At the PBEsol level, Hf3TiN2 (space group Amm2) (+2.4% uniaxial strain along [001], other dimensions held) shows a mean nearest-neighbour distance of 2.174 Å, a smallest first-neighbour distance of nitrogen of 2.112 Å and a maximum distance from N to its first-shell neighbors of 2.260 Å. At the r2SCAN level, ordered Ba₀.₅Sr₀.₅HfO₃ (space group P4/mmm) (shear strain of +4.5% between the [110] and [001] directions) shows a mean nearest-neighbour distance of 2.223 Å, a smallest first-neighbour distance of hafnium of 2.041 Å and a maximum distance from Hf to its first-shell neighbors of 2.095 Å. At the rev-vdW-DF2 level, CuSn3O4 (space group P4mm) (+3% biaxial strain in the (001) plane, other dimensions held) shows a mean nearest-neighbour distance of 2.173 Å, a smallest first-neighbour distance of oxygen of 2.001 Å and a maximum distance from O to its first-shell neighbors of 2.291 Å. At the r2SCAN level, AlBAs2 (space group R3m) (on the lattice of GaBAs2) shows a mean nearest-neighbour distance of 2.175 Å and an average distance from the Al site to its 4 nearest neighbors of 2.371 Å. At the PBE level, a sheet of Sc2Se2Te shows a mean nearest-neighbour distance of 2.749 Å, a thickness d from the bottommost to the topmost atom of 6.464 Å, an a-axis length of 3.944 Å and an average distance from the Sc site to its 6 nearest neighbors of 2.796 Å. According to PBEsol, LiSr₄Mg (space group I422) ((100) in-plane biaxial strain of +3%, no out-of-plane cell relaxation) has a mean nearest-neighbour distance of 3.653 Å, a smallest first-neighbour distance of strontium of 3.694 Å and a maximum distance from Sr to its first-shell neighbors of 4.655 Å. At the PBE+D3(BJ) level, Sb4S2TeSeI4 (space group Pm) (+3.6% shear strain between [010] and [100]) shows a mean nearest-neighbour distance of 2.782 Å, a smallest first-neighbour distance of sulfur of 2.499 Å and a maximum distance from S to its first-shell neighbors of 2.743 Å. According to PBEsol, a 2D sheet of aluminum antimonide (uniaxially strained in-plane by +1.5%, normal to a shortest lattice vector, remaining dimensions unchanged) has a mean nearest-neighbour distance of 2.794 Å, a thickness d from the bottommost to the topmost atom of 5.899 Å, a smallest first-neighbour distance of aluminum of 2.777 Å and a maximum distance from Al to its first-shell neighbors of 2.812 Å. At the LDA level, lead titanate (space group P4mm) ((001) in-plane biaxial strain of +3.6%, no out-of-plane cell relaxation) shows a mean nearest-neighbour distance of 2.018 Å, a smallest first-neighbour distance of oxygen of 1.770 Å and a maximum distance from O to its first-shell neighbors of 2.021 Å. According to PBEsol, a 2D sheet of InCr₃O₄Cl₄ (biaxially strained in plane by +1.5%) has a mean nearest-neighbour distance of 2.120 Å, a thickness d from the bottommost to the topmost atom of 5.122 Å, a smallest first-neighbour distance of chromium of 1.966 Å and a maximum distance from Cr to its first-shell neighbors of 2.056 Å. At the PBE level, Sr2ScTaO6 (space group Amm2) (on the lattice of Ba2ScTaO6) shows a mean nearest-neighbour distance of 2.134 Å and an average distance from the Sr site to its 12 nearest neighbors of 2.968 Å. At the PBEsol level, CoNi₂GeSi₂ (space group Pm) ((001) in-plane biaxial strain of +3%, no out-of-plane cell relaxation) shows a mean nearest-neighbour distance of 2.376 Å, a smallest first-neighbour distance of germanium of 2.408 Å and a maximum distance from Ge to its first-shell neighbors of 2.772 Å. According to PBE, InBP₂ (space group R3m) ((0001) in-plane biaxial strain of +2.4%, no out-of-plane cell relaxation) has a mean nearest-neighbour distance of 2.159 Å, a smallest first-neighbour distance of phosphorus of 1.948 Å and a maximum distance from P to its first-shell neighbors of 2.262 Å. According to PBEsol, a 2D sheet of boron antimonide (biaxially strained in plane by +1%) has a mean nearest-neighbour distance of 2.158 Å, a thickness d from the bottommost to the topmost atom of 0.000 Å, a smallest first-neighbour distance of antimony of 2.158 Å and a maximum distance from Sb to its first-shell neighbors of 2.158 Å. According to PBEsol, ordered InSbP₀.₅As₁.₅ (space group Pmm2) (shear strain of +2.25% between the [010] and [001] directions) has a mean nearest-neighbour distance of 2.706 Å, a smallest first-neighbour distance of antimony of 2.677 Å and a maximum distance from Sb to its first-shell neighbors of 3.149 Å. At the LDA level, a 2D sheet of ordered Cd₀.₇₅Zn₀.₂₅Br₂ (in the unit cell of Cd₃ZnCl₈) shows a mean nearest-neighbour distance of 2.638 Å, a thickness d from the bottommost to the topmost atom of 3.351 Å and an average distance from the Br site to its 3 nearest neighbors of 2.664 Å. At the PBEsol level, a 2D sheet of YCI (uniaxial Δa/a_0 = +2.25% at fixed transverse dimensions, with a the shortest lattice vector) shows a mean nearest-neighbour distance of 2.241 Å, a thickness d from the bottommost to the topmost atom of 6.854 Å, a smallest first-neighbour distance of carbon of 1.325 Å and a maximum distance from C to its first-shell neighbors of 1.325 Å. According to PBEsol, a 2D sheet of chromium oxybromide (biaxially strained in plane by +3%) has a mean nearest-neighbour distance of 2.166 Å, a thickness d from the bottommost to the topmost atom of 5.200 Å, a smallest first-neighbour distance of bromine of 2.465 Å and a maximum distance from Br to its first-shell neighbors of 2.465 Å. According to PBEsol, a sheet of HfZr2S6 (+3% uniaxial strain in its plane, at right angles to a shortest lattice vector, other dimensions held) has a mean nearest-neighbour distance of 2.545 Å, a thickness d from the bottommost to the topmost atom of 2.856 Å, a smallest first-neighbour distance of hafnium of 2.534 Å and a maximum distance from Hf to its first-shell neighbors of 2.548 Å. At the rev-vdW-DF2 level, SnMoSTe₃ (space group P3m1) (in the unit cell of TiMoSTe₃) shows a mean nearest-neighbour distance of 2.756 Å and an average distance from the Sn site to its 3 nearest neighbors of 2.579 Å. According to PBEsol, a 2D sheet of Sb₂STe₂ (biaxially strained in plane by -0.75%) has a mean nearest-neighbour distance of 2.879 Å, a thickness d from the bottommost to the topmost atom of 7.155 Å, a smallest first-neighbour distance of antimony of 2.682 Å and a maximum distance from Sb to its first-shell neighbors of 3.123 Å. According to PBEsol, a 2D sheet of SnPtTe₄ (biaxially strained in plane by +1.2%) has a mean nearest-neighbour distance of 2.732 Å, a thickness d from the bottommost to the topmost atom of 3.251 Å, a smallest first-neighbour distance of platinum of 2.693 Å and a maximum distance from Pt to its first-shell neighbors of 2.694 Å. According to PBEsol, Ti₅Nb (space group Pmm2) ((001) in-plane biaxial strain of -3%, no out-of-plane cell relaxation) has a mean nearest-neighbour distance of 2.609 Å, a smallest first-neighbour distance of titanium of 2.551 Å and a maximum distance from Ti to its first-shell neighbors of 3.006 Å. According to PBEsol, ordered Cd₀.₅Zn₀.₅Te₀.₅Se₀.₅ (space group R3m) (shear strain of +1.2% between the [1-100] and [0001] directions) has a mean nearest-neighbour distance of 2.536 Å, a smallest first-neighbour distance of tellurium of 2.629 Å and a maximum distance from Te to its first-shell neighbors of 2.803 Å. According to PBEsol, RbNaO8I2 (space group R-3m) (remark: doubtful) has a mean nearest-neighbour distance of 1.938 Å and a unit-cell parameter c of 20.43 Å. According to PBEsol, FeGa3 (space group P42/mnm) (on the lattice of IrGa3) has a mean nearest-neighbour distance of 2.456 Å and an average distance from the Fe site to its 8 nearest neighbors of 2.508 Å. According to r2SCAN, TiWO₅ (space group Pm) ((001) in-plane biaxial strain of +2%, no out-of-plane cell relaxation) has a mean nearest-neighbour distance of 1.874 Å, a smallest first-neighbour distance of titanium of 1.896 Å and a maximum distance from Ti to its first-shell neighbors of 2.194 Å. At the PBE level, HfTiFe2H2 (space group Amm2) (+1.6% biaxial strain in the (001) plane, other dimensions held) shows a mean nearest-neighbour distance of 1.888 Å, a smallest first-neighbour distance of hafnium of 2.149 Å and a maximum distance from Hf to its first-shell neighbors of 2.394 Å. According to PBEsol, PtCu₄ (space group Immm) ((001) in-plane biaxial strain of +2.4%, no out-of-plane cell relaxation) has a mean nearest-neighbour distance of 2.531 Å, a smallest first-neighbour distance of platinum of 2.623 Å and a maximum distance from Pt to its first-shell neighbors of 2.728 Å. At the PBE level, paraelectric lithium niobate (space group R-3c) ((0001) in-plane biaxial strain of +1%, no out-of-plane cell relaxation) shows a mean nearest-neighbour distance of 2.007 Å, a smallest first-neighbour distance of lithium of 2.029 Å and a maximum distance from Li to its first-shell neighbors of 2.029 Å. At the PBE level, TaZnB₄ (space group Pmmm) (in the unit cell of TaAlB₄) shows a mean nearest-neighbour distance of 1.968 Å and an average distance from the Zn site to its 12 nearest neighbors of 2.410 Å. According to PBE, Li₂CdMn₃O₈ (space group R-3m) ((11-20) in-plane biaxial strain of +3%, no out-of-plane cell relaxation) has a mean nearest-neighbour distance of 1.940 Å, a smallest first-neighbour distance of oxygen of 1.886 Å and a maximum distance from O to its first-shell neighbors of 1.978 Å.